crystal & space group & system & theory & remark & result \\
\hline
Sc$_{4}$PtAu$_{3}$ & Pmmm, no. 47 & neutral gold antisite on the scandium site (next to 8 Au), 32-site supercell & DFT (r2SCAN) & - & average outward movement of the atoms coordinating the defect site 0.294 angstrom; greatest distance moved by any host atom 0.407 angstrom \\
MgZnSiO4 & Pmc21 & neutral Mg vacancy, 28-atom cell & DFT (r2SCAN) & - & average outward movement of the atoms coordinating the defect site 0.125 angstrom; greatest distance moved by any host atom 0.645 angstrom \\
YNi$_{3}$AlB & P6/mmm, no. 191 & neutral nickel antisite on the boron site, 36-site supercell & DFT (r2SCAN) & - & average outward movement of the atoms coordinating the defect site 0.211 angstrom; greatest distance moved by any host atom 0.253 angstrom \\
Ba$_{4}$Ga$_{3}$Ge & Pmm2, no. 25 & neutral gallium vacancy defect (site 1 of 3), 32-site supercell & DFT (r2SCAN) & - & average outward movement of the atoms coordinating the defect site 0.147 angstrom; greatest distance moved by any host atom 0.164 angstrom \\
SrBe$_{2}$PAs & I4mm, no. 107 & neutral arsenic vacancy defect, 25-site supercell & DFT (r2SCAN) & - & average outward movement of the atoms coordinating the defect site -0.052 angstrom; greatest distance moved by any host atom 0.116 angstrom \\
Sr2Zn3Ga5 & P-4m2 & neutral Sr vacancy, 30-atom cell & DFT (r2SCAN) & - & average outward movement of the atoms coordinating the defect site -0.025 angstrom; greatest distance moved by any host atom 0.075 angstrom \\
InGa$_{2}$Al$_{5}$As$_{8}$ & Cm, no. 8 & neutral aluminum vacancy defect (site 1 of 5), 32-site supercell & DFT (r2SCAN) & - & average outward movement of the atoms coordinating the defect site -0.065 angstrom; greatest distance moved by any host atom 0.188 angstrom \\
Sc$_{4}$InN$_{3}$ & P6$_{3}$/mmc, no. 194 & neutral nitrogen vacancy defect (site 2 of 2), 48-site supercell & DFT (r2SCAN) & - & average outward movement of the atoms coordinating the defect site 0.087 angstrom; greatest distance moved by any host atom 0.101 angstrom \\
V5Ga2Si & Fmmm & neutral Ga vacancy, 32-atom cell & DFT (r2SCAN) & - & average outward movement of the atoms coordinating the defect site -0.066 angstrom; greatest distance moved by any host atom 0.240 angstrom \\
La$_{3}$AgAl$_{3}$Ge$_{2}$ & P31m, no. 157 & neutral silver antisite on the aluminum site, 27-site supercell & DFT (r2SCAN) & - & average outward movement of the atoms coordinating the defect site 0.034 angstrom; greatest distance moved by any host atom 0.100 angstrom \\
Mg$_{3}$Cd$_{5}$Te$_{8}$ & Pm, no. 6 & neutral magnesium vacancy defect (site 2 of 3), 32-site supercell & DFT (r2SCAN) & doubtful: a missing or small moment may come from starting with too little spin, or none & average outward movement of the atoms coordinating the defect site -0.150 angstrom; greatest distance moved by any host atom 0.288 angstrom \\
Ca6Pd2Ge & P31m & neutral Pd vacancy, 27-atom cell & DFT-PBEsol & - & average outward movement of the atoms coordinating the defect site 0.093 angstrom; greatest distance moved by any host atom 0.464 angstrom \\
Zr4AlN2 & Cmcm & neutral Zr vacancy (3-fold site), 28-atom cell & DFT (r2SCAN) & - & average outward movement of the atoms coordinating the defect site 0.111 angstrom; greatest distance moved by any host atom 0.326 angstrom \\
YbPt2 & Fd-3m & neutral Pt vacancy, 24-atom cell & DFT (r2SCAN) & - & average outward movement of the atoms coordinating the defect site -0.043 angstrom; greatest distance moved by any host atom 0.043 angstrom \\
Mn$_{6}$Co$_{5}$Pt & Immm, no. 71 & neutral manganese vacancy defect (next to 7 Co, 6 Mn and 1 Pt), 24-site supercell & DFT-PBEsol & - & average outward movement of the atoms coordinating the defect site -0.010 angstrom; greatest distance moved by any host atom 0.054 angstrom \\
Al7As5Sb2 & R3m & neutral As vacancy (site 3 of 5), 42-atom cell & DFT (r2SCAN) & - & average outward movement of the atoms coordinating the defect site -0.208 angstrom; greatest distance moved by any host atom 0.499 angstrom \\
Co$_{2}$GaGe$_{2}$ & P-3m1, no. 164 & neutral cobalt vacancy defect, 30-site supercell & DFT (r2SCAN) & - & average outward movement of the atoms coordinating the defect site -0.018 angstrom; greatest distance moved by any host atom 0.102 angstrom \\
TiNbFe$_{4}$ & F-43m, no. 216 & neutral iron antisite on the niobium site, 24-site supercell & DFT (r2SCAN) & doubtful & average outward movement of the atoms coordinating the defect site -0.032 angstrom; greatest distance moved by any host atom 0.110 angstrom \\
Sc2Pd3Al & P-3m1 & neutral Pd vacancy (next to 1 Al, 6 Pd and 7 Sc), 48-atom cell & DFT (r2SCAN) & - & average outward movement of the atoms coordinating the defect site -0.017 angstrom; greatest distance moved by any host atom 0.056 angstrom \\
YNi11Si & C2/m & neutral Ni vacancy (next to 8 Ni and 2 Si), 26-atom cell & DFT (r2SCAN) & - & average outward movement of the atoms coordinating the defect site -0.054 angstrom; greatest distance moved by any host atom 0.100 angstrom \\
Pt$_{9}$Sn$_{2}$Bi & P4/mmm, no. 123 & neutral platinum vacancy defect (site 3 of 4), 24-site supercell & DFT (r2SCAN) & - & average outward movement of the atoms coordinating the defect site -0.029 angstrom; greatest distance moved by any host atom 0.149 angstrom \\
La2ScFeO6 & P-1 & neutral La vacancy, 30-atom cell & DFT (r2SCAN) & not the ground state & average outward movement of the atoms coordinating the defect site 0.402 angstrom; greatest distance moved by any host atom 0.512 angstrom \\
V$_{3}$Co$_{13}$ & Amm2, no. 38 & neutral cobalt antisite on the vanadium site (next to 10 Co and 2 V), 32-site supercell & DFT-PBEsol & doubtful & average outward movement of the atoms coordinating the defect site -0.023 angstrom; greatest distance moved by any host atom 0.089 angstrom \\
Zr2AuAg & P4mm & neutral Zr-on-Ag antisite, 32-atom cell & DFT (r2SCAN) & doubtful: the result may have an error that comes from the set-up or the analysis & average outward movement of the atoms coordinating the defect site 0.035 angstrom \\